Crystal & Case & Functional & Remark & Isotropic ¹⁷O hyperfine coupling [MHz] & Principal ¹⁷O hyperfine value (smallest in size) [MHz] & Principal ¹⁷O hyperfine value (middle in size) [MHz] & Principal ¹⁷O hyperfine value (largest in size) [MHz] \\
\hline
Ga-Zn-O in the amorphous phase (Ga:Zn at. ratio 1:2) & O atom (neighbours Ga at 1.83 Å (which has 4 O), Zn at 1.93 Å (3 O), Zn at 2.05 Å (4 O); 3.37 Å from the defect) at an O vacancy with one H 2.9 Å away (charge 0; as H on metal; the missing O was bonded to 1 Ga and 3 Zn; the metals nearest to the vacant site are Zn at 1.7 Å, Zn at 1.9 Å, Ga at 3.4 Å, Zn at 3.4 Å and Ga at 3.6 Å) & HSE06 on r²SCAN geometries & not checked against measurements; a learned potential made the glass; this form is never the stable one in HSE06 & -32.8 & -26.9 & -27.1 & -44.4 \\
amorphous In-Ga-Zn-O (In:Ga:Zn = 2:3:1) & O atom (neighbours Ga at 1.86 Å (which has 4 O), Ga at 1.91 Å (3 O), In at 2.13 Å (5 O); 2.89 Å from the defect) at an O vacancy holding one H (charge 0; as H on metal; the missing O was bonded to 1 In, 2 Ga and 1 Zn; nearest metals Ga at 1.8 Å, Ga at 2.2 Å, In at 2.4 Å, Zn at 2.9 Å and Ga at 3.6 Å) & r²SCAN & not checked against measurements; a learned potential made the glass; it may ionize in a larger cell; this form is never the stable one in HSE06 & -67.0 & -56.0 & -56.0 & -89.0 \\
Ga-Zn-O in the amorphous phase (Ga:Zn at. ratio 2:1) & O atom (neighbours Ga at 1.86 Å (which has 5 O), Ga at 1.87 Å (4 O), Ga at 1.88 Å (3 O); 2.85 Å from the defect) at an O vacancy (charge +1; the missing O was bonded to 3 Ga; nearest metals Ga at 1.6 Å, Ga at 2.1 Å, Ga at 2.2 Å, Ga at 3.1 Å and Zn at 3.3 Å) & r²SCAN & not checked against measurements; a learned potential made the glass; this form is never the stable one in HSE06 & -52.4 & -41.2 & -41.5 & -74.5 \\